DFT results

## Cd₄S₄SeZn [No. 160]
hybrid DFT (HSE06) results
calculated smallest direct gap: 2.130 eV